Simulation summary

| Compound | Space group | Case | Method | Ionisation energy [eV] |
|---|---|---|---|---|
| CsIF | I4/mmm | (110) surface, 12.3 Å film | HSE12 | 6.08 |